Computed values

According to PBEsol+DMFT, Hf3TiN [Pm-3m] has a largest lasting magnetic moment of any d shell in the paramagnetic regime of 0.402 μ_B, a max. d-shell μ_inst of 1.664 μ_B and a quasiparticle mass renormalisation of 1.202.

According to PBEsol+DMFT, ZrHfNbN3 [P3m1] ((0001) biaxial strain, ε = -1.5%) has a largest lasting magnetic moment of any d shell in the paramagnetic regime of 0.066 μ_B, a max. d-shell μ_inst of 1.601 μ_B and a quasiparticle mass renormalisation of 1.052.

According to PBEsol+DMFT, TiAsH [F-43m] has a largest lasting magnetic moment of any d shell in the paramagnetic regime of 0.172 μ_B, a max. d-shell μ_inst of 1.553 μ_B and a quasiparticle mass renormalisation of 1.199.

According to PBEsol+DMFT, Mn3FeRu2Ni3Ga3 [Imm2] has a largest lasting magnetic moment of any d shell in the paramagnetic regime of 3.332 μ_B and a max. d-shell μ_inst of 3.543 μ_B.

According to PBEsol+DMFT, Ti2HfGa5 [I4mm] (on the lattice of Sc2HfGa5) has a largest lasting magnetic moment of any d shell in the paramagnetic regime of 0.231 μ_B, a max. d-shell μ_inst of 1.659 μ_B and a quasiparticle mass renormalisation of 1.168.

At the PBEsol+DMFT level, FePb2 [P4_2/mnm] (remark: not the ground state) shows a largest lasting magnetic moment of any d shell in the paramagnetic regime of 1.698 μ_B, a max. d-shell μ_inst of 2.265 μ_B and a quasiparticle mass renormalisation of 3.712.

At the PBEsol+DMFT level, Heusler ScNi2Sn [Fm-3m] shows a largest lasting magnetic moment of any d shell in the paramagnetic regime of 0.075 μ_B, a max. d-shell μ_inst of 0.965 μ_B and a quasiparticle mass renormalisation of 1.269.

According to PBEsol+DMFT, Ni3SnN [Pm-3m] (-1.5% biaxial strain in the (111) plane) has a largest lasting magnetic moment of any d shell in the paramagnetic regime of 0.066 μ_B, a max. d-shell μ_inst of 1.015 μ_B and a quasiparticle mass renormalisation of 1.298.

At the PBEsol+DMFT level, L10 PtMn ((110) biaxial strain, ε = +0.75%) shows a largest lasting magnetic moment of any d shell in the paramagnetic regime of 3.950 μ_B and a max. d-shell μ_inst of 4.052 μ_B.

According to PBEsol+DMFT, paramontroseite VO2 ((001) biaxial strain, ε = +1%) has a largest lasting magnetic moment of any d shell in the paramagnetic regime of 0.719 μ_B, a max. d-shell μ_inst of 1.584 μ_B and a quasiparticle mass renormalisation of 2.148.

At the PBEsol+DMFT level, Cd4Co [I4/m] shows a largest lasting magnetic moment of any d shell in the paramagnetic regime of 0.425 μ_B, a max. d-shell μ_inst of 1.377 μ_B and a quasiparticle mass renormalisation of 1.681.

According to PBEsol+DMFT, Y2Ni2Te [P-6m2] ((0001) biaxial strain, ε = +2%) has a largest lasting magnetic moment of any d shell in the paramagnetic regime of 0.110 μ_B, a max. d-shell μ_inst of 1.009 μ_B and a quasiparticle mass renormalisation of 1.239.

According to PBEsol+DMFT, Ru2PtAl3 [Cmmm] has a largest lasting magnetic moment of any d shell in the paramagnetic regime of 0.060 μ_B, a max. d-shell μ_inst of 1.355 μ_B and a quasiparticle mass renormalisation of 1.089.

At the PBEsol+DMFT level, ZrHfNiSi3 [Amm2] shows a largest lasting magnetic moment of any d shell in the paramagnetic regime of 0.073 μ_B, a max. d-shell μ_inst of 1.026 μ_B and a quasiparticle mass renormalisation of 1.091.

According to PBEsol+DMFT, CaRu2Al3 [P4/mmm] has a largest lasting magnetic moment of any d shell in the paramagnetic regime of 0.057 μ_B, a max. d-shell μ_inst of 1.373 μ_B and a quasiparticle mass renormalisation of 1.074.

According to PBEsol+DMFT, NiAg5 [Cmmm] ((001) biaxial strain, ε = -0.75%) has a largest lasting magnetic moment of any d shell in the paramagnetic regime of 0.443 μ_B, a max. d-shell μ_inst of 0.990 μ_B and a quasiparticle mass renormalisation of 2.003.

At the PBEsol+DMFT level, Cr2GaC [C2/m] shows a largest lasting magnetic moment of any d shell in the paramagnetic regime of 0.839 μ_B, a max. d-shell μ_inst of 2.130 μ_B and a quasiparticle mass renormalisation of 1.803.

At the PBEsol+DMFT level, Ag2GeMoN4 [I-4] shows a largest lasting magnetic moment of any d shell in the paramagnetic regime of 0.086 μ_B and a max. d-shell μ_inst of 1.656 μ_B.

At the PBEsol+DMFT level, NaLi3TiS4 [P-43m] shows a largest lasting magnetic moment of any d shell in the paramagnetic regime of 0.000 μ_B and a max. d-shell μ_inst of 1.499 μ_B.

According to PBEsol+DMFT, D019 WCo3 [P63/mmc] has a largest lasting magnetic moment of any d shell in the paramagnetic regime of 0.236 μ_B, a max. d-shell μ_inst of 1.462 μ_B and a quasiparticle mass renormalisation of 1.519.

At the PBEsol+DMFT level, B20 CoSi [P213] shows a largest lasting magnetic moment of any d shell in the paramagnetic regime of 0.085 μ_B, a max. d-shell μ_inst of 1.315 μ_B and a quasiparticle mass renormalisation of 1.270.

According to PBEsol+DMFT, CaCo2O6 [P-31m] has a largest lasting magnetic moment of any d shell in the paramagnetic regime of 1.372 μ_B, a max. d-shell μ_inst of 1.985 μ_B and a quasiparticle mass renormalisation of 2.772.

At the PBEsol+DMFT level, TiAgZn2 [Fm-3m] shows a largest lasting magnetic moment of any d shell in the paramagnetic regime of 0.431 μ_B, a max. d-shell μ_inst of 1.862 μ_B and a quasiparticle mass renormalisation of 1.343.

At the PBEsol+DMFT level, TiAu4Ag [C2/m] shows a largest lasting magnetic moment of any d shell in the paramagnetic regime of 0.307 μ_B, a max. d-shell μ_inst of 1.668 μ_B and a quasiparticle mass renormalisation of 1.194.

At the PBEsol+DMFT level, Zr3Ti2Ag [P4/mmm] shows a largest lasting magnetic moment of any d shell in the paramagnetic regime of 0.156 μ_B, a max. d-shell μ_inst of 1.649 μ_B and a quasiparticle mass renormalisation of 1.084.

At the PBEsol+DMFT level, Mg2V2IBr7 [Cm] (remark: not the ground state) shows a largest lasting magnetic moment of any d shell in the paramagnetic regime of 2.994 μ_B and a max. d-shell μ_inst of 3.078 μ_B.

According to PBEsol+DMFT, NiS [R-3m] has a largest lasting magnetic moment of any d shell in the paramagnetic regime of 0.098 μ_B, a max. d-shell μ_inst of 1.093 μ_B and a quasiparticle mass renormalisation of 1.296.

At the PBEsol+DMFT level, InCrO2 [R-3m] shows a largest lasting magnetic moment of any d shell in the paramagnetic regime of 2.924 μ_B and a max. d-shell μ_inst of 3.066 μ_B.

According to PBEsol+DMFT, LaCo2SiGe [I4mm] has a largest lasting magnetic moment of any d shell in the paramagnetic regime of 0.229 μ_B, a max. d-shell μ_inst of 1.416 μ_B and a quasiparticle mass renormalisation of 1.329.

At the PBEsol+DMFT level, SrAgNiZn [R3m] shows a largest lasting magnetic moment of any d shell in the paramagnetic regime of 0.108 μ_B, a max. d-shell μ_inst of 0.910 μ_B and a quasiparticle mass renormalisation of 1.258.

According to PBEsol+DMFT, HfTi2Zn3 [P4/mmm] has a largest lasting magnetic moment of any d shell in the paramagnetic regime of 0.174 μ_B, a max. d-shell μ_inst of 1.739 μ_B and a quasiparticle mass renormalisation of 1.197.

At the PBEsol+DMFT level, MnZn3Te4 [P-42m] ((110) biaxial strain, ε = -0.8%) shows a largest lasting magnetic moment of any d shell in the paramagnetic regime of 4.811 μ_B and a max. d-shell μ_inst of 4.831 μ_B.